According to PBEsol (partly with r²SCAN force constants) + T-matrix, an O substitutional on N (O$_{N}$) in wurtzite AlN (relaxed off-site O configuration, -1 charge state) (remark: not checked against measurements; the defect's scattering is probably a little low; a charged defect's resonance can depend on the cell's size) has a lowest resonant phonon-scattering frequency (sharp or broad, from the scattering phase shifts) of 2.8 THz.

At the r²SCAN-D4//ωB97X-D3(BJ) level, an intermediate of the gas-phase ligand exchange MoCp2Cl2 + AlCl3 → MoCpCl3 + AlCpCl2 (singlet spin state, old bonds retained alongside the new) (remark: not checked against measurements; spin-contaminated) shows an enthalpy at 298 K relative to the separated reactants of 22.8 kJ/mol.

At the HSE06 level, an Al vacancy near the interface of Si3N4 on the polar faces of Al0.25Ga0.75N (5.8 Å into the Al0.25Ga0.75N from interface 1, the metal face, (0001), of Al0.25Ga0.75N against Si3N4, at a site bonded to 4 N) (remark: one site in one model; this method missed its lab check) shows a transition level above valence band of amorphous Si3N4 (-1/-2) of 0.82 eV and a transition level below conduction band of amorphous Si3N4 (-1/-2) of 3.62 eV.

According to ωB97M-V//ωB97X-D3(BJ), gaseous CrCp(CO)2(NO) (name: dicarbonyl(cyclopentadienyl)(nitrosyl)chromium) (remark: not checked against measurements; the double hybrid and the other functionals disagree; spin-contaminated) has a vertical ionization energy of 7.48 eV, an adiabatic ionization energy of 7.04 eV and an adiabatic electron affinity of 0.78 eV.

According to r²SCAN with half a core hole, an O atom (neighbours Ga at 1.75 Å (which has 4 O), Ga at 1.76 Å (4 O); 1.56 Å from the defect) at an O vacancy (charge +2; the missing O was bonded to 2 Ga; nearest metals Ga at 2.7 Å, Ga at 2.7 Å, Ga at 2.9 Å, Ga at 2.9 Å and Ga at 3.4 Å) in amorphous InGaO_x (In/Ga = 1/5) (broadened by 1 eV, energy scale aligned to the experimental peak of ZnO) (remark: such values missed their lab check; a learned potential made the glass; includes a lasting rearrangement of the glass) has an onset of the O K-edge absorption (where the cross-section reaches 0.25 Mb) of 531.81 eV, a centroid of the O K-edge absorption (over 528 to 548 eV) of 539.11 eV, a peak energy of the O K-edge absorption (1st of 4 peaks) of 534.1 eV, a peak energy of the O K-edge absorption (2nd of 4 peaks) of 536.8 eV, a peak energy of the O K-edge absorption (3rd of 4 peaks) of 544.4 eV and a peak energy of the O K-edge absorption (4th of 4 peaks) of 547.0 eV.

At the r²SCAN level, cleavage on the (01-12) plane of TiSi$_{2}$ in P6$_{2}$22 (C40 structure, cleaved between planes 0.44 Å apart, 1 Si per surface cell in the outer layer of one face and 2 Si per cell on the other) shows a density of broken bonds of 48.7 per nm² and a longitudinal elastic stiffness along the plane's normal of 323 GPa.

According to G0W0@ωB97X-D3(BJ)//ωB97X-D3(BJ), gaseous P(SiMe3)Cl2 (name: dichloro(trimethylsilyl)phosphine) has a binding energy of occupied level 7 (counted from the highest, with levels of like energy grouped) of 13.2 eV, a binding energy of occupied level 8 (counted from the highest, with levels of like energy grouped) of 14.0 eV, a binding energy of occupied level 9 (counted from the highest, with levels of like energy grouped) of 14.4 eV, a binding energy of occupied level 10 (counted from the highest, with levels of like energy grouped) of 14.7 eV, a binding energy of occupied level 11 (counted from the highest, with levels of like energy grouped) of 14.9 eV and a binding energy of occupied level 12 (counted from the highest, with levels of like energy grouped) of 16.0 eV.

At the optB86b-vdW on r²SCAN geometries level, vacancy-mediated migration of Ir in Al$_{2}$Au in Fm$\bar{3}$m (occupying the Al lattice site, associated with a missing Al atom) (remark: not checked against measurements; activation energies built on it missed their lab check) shows a migration barrier (in all three dimensions) of 1.78 eV and a top of the highest hop in which the guest moves (above the lowest guest-vacancy pair) of 1.78 eV.

At the optB88-vdW on rev-vdW-DF2 geometries level, an ordered monolayer of the carboxylic acid C7H6O2 (R-COOH → RCOO* + H*, R = phenyl, H* on a surface anion) on bare tetragonal SrTiO3(001), TiO2-ended (surface density 4.95 molecules per nm², 3 in each cell) (remark: this kind of calculation missed its lab check; such changes were mostly too negative) shows a change in work function on coating (the step in the vacuum level, with no band bending) of -1.13 eV.

According to r²SCAN+rVV10, HfCp(NMe2)3 adsorbed on bare Mo (110) (intact molecule, surface coverage 0.89 nm^-2) (remark: partly dissociated, with a bond stretched by over 18%) has a deformation energy of the surface of 0.79 eV, a deformation energy of the adsorbate of 6.80 eV and an interaction energy of the deformed adsorbate and surface of -11.50 eV.

According to PBEsol, polar orthorhombic (Pca21) HfO$_{2}$ with Sc on 3.12% of the cation sites and P on 3.12% of the cation sites (no applied stress, random alloy modelled by one Hf$_{30}$ScPO$_{64}$ SQS, single-domain, axis convention: 1 the longest axis, 3 parallel to P on the fluorite-referenced branch) (remark: not checked against measurements) has a piezoelectric constant e33 of -1.18 C/m², a piezoelectric constant e31 of -1.72 C/m², a piezoelectric constant e32 of -1.47 C/m², a piezoelectric constant e15 of -0.22 C/m² and a piezoelectric constant e24 of 0.66 C/m².

According to RPBE//rev-vdW-DF2, the elementary step CH$_{3}$CH$_{2}$OH* → CH$_{3}$CH$_{2}$O* + H* on PF$_{3}$-covered Rh(111) with 3.0 preadsorbed PF$_{3}$ per nm² (simulation cell of 1.01 nm² in the surface plane) has a reverse activation barrier from the separately adsorbed products of 0.94 eV and an energy of the transition state less that on the clean surface, both relative to the gas of 0.07 eV.

According to PBE0-D3(BJ)//ωB97X-D3(BJ), the gas-phase dissociative ionization e⁻ + GaMe3(thf) → GaMe2(thf) + CH3⁺ + 2 e⁻ (thf: tetrahydrofuran) (remark: not checked against measurements) has a thermochemical threshold energy at 0 K of 13.26 eV.

At the LDA on r²SCAN+rVV10 geometries level, a zero-bias MIM junction of FE HfO$_{2}$(111) (Pca2_1) with Ru(0001) on both sides (6 cation planes thick, hcp Ru strained to fit the film, abrupt single-domain model, polarization counted from cubic fluorite, with 1/2 O added for each outermost cation at its top interface, polarized toward the top interface) (remark: the same calculation in HSE06 missed its lab check) shows an electron barrier (interface that the polarization points away from) of 1.85 eV, an electron barrier (interface that the polarization points toward) of 2.35 eV, a hole barrier (interface that the polarization points away from) of 2.49 eV and a hole barrier (interface that the polarization points toward) of 1.99 eV.

At the binary-encounter-Bethe (BEB) theory on Hartree-Fock orbitals with an ωB97M-V threshold level, gaseous GeH3(vinyl) (name: vinylgermane) (remark: this method missed its lab check) shows a peak total electron-impact ionization cross section of 9.25 Å².

At the r²SCAN+rVV10 level, the reaction Hf-O + H2 → Hf-H + H-O of one molecule with one Hf-O bond in Hf$_{2}$Si$_{2}$O$_{5}$N$_{2}$ (amorphous) (one representative bond, d(Hf–O) = 2.17 Å, attacked Hf bound to 6 O + 1 N, leaving O to 1 Si + 2 Hf, angles to the bond at O = 98°, 121°) (remark: barely checked against measurements; a learned potential made the glass; other bonds change too; probably about 0.2 eV too low, to judge by coupled cluster on molecules; the search is unsure in glasses with a metal; includes the molecule's move from another atom, where it may react more easily; the attacked bond doesn't fully break) shows an activation barrier (from the molecule's lowest state beside the bond) of 1.58 eV.